Computed values

r2SCAN+rVV10 gives CdB₄N₄ (P6̄m2, hexagonal) a minimum ħω_p over polarizations of 0.23 eV, a second-highest principal plasma energy divided by the highest of 1, a solar absorptivity of a planar surface of 65 %, a daylight transmittance at a film thickness of 10 nm of 68 %, a plasmonic FOM (−Re ε/Im ε) at 1550 nm of 4.36 and a R(1550 nm) of 64 %.

r2SCAN+rVV10 gives SrZn₂Sb₂ (Pnma, orthorhombic) a bulk modulus of 47 GPa.